DFT results

* Ru(O2CH)2⁻ + O2CH dissociation channel of gas-phase Ru(O2CH)3⁻: ωB97M-V//ωB97X-D3(BJ) (remark: not checked against measurements; a ground state's spin is unsure) dissociation energy at 0 K 4.30 eV
* gas-phase fragmentation of the TaFCl2⁻ anion to Cl⁻ and neutral TaFCl: ωB97M-V//ωB97X-D3(BJ) (remark: not checked against measurements; a ground state's spin is unsure) dissociation energy at 0 K 2.58 eV
* gas-phase dissociation CoCl2(SMe2)⁺ → CoCl(SMe2)⁺ + Cl: ωB97M-V//ωB97X-D3(BJ) (remark: not checked against measurements; a ground state's spin is unsure) dissociation energy at 0 K 1.84 eV
* gas-phase dissociation HNiPr2⁺ → NHiPr⁺ (rearranged) + iPr, parent molecule: diisopropylamine: ωB97M-V//ωB97X-D3(BJ) (remark: not checked against measurements) dissociation energy at 0 K 0.44 eV
* gas-phase dissociation SiH2(PMe3)⁺ → SiH(PMe3) + H⁺: ωB97M-V//ωB97X-D3(BJ) (remark: not checked against measurements) dissociation energy at 0 K 10.03 eV
* rearranged SnOBr⁺ → SnBr + O⁺ (gas phase): ωB97M-V//ωB97X-D3(BJ) (remark: not checked against measurements) dissociation energy at 0 K 8.87 eV
* gas-phase dissociation La(tBu)Cl2⁻ → La(tBu)Cl + Cl⁻: ωB97M-V//ωB97X-D3(BJ) (remark: not checked against measurements) dissociation energy at 0 K 2.82 eV
* gas-phase dissociation BCl3(py)⁺ → BCl2(py)⁺ + Cl, py: pyridine: ωB97M-V//ωB97X-D3(BJ) (remark: not checked against measurements) dissociation energy at 0 K 0.31 eV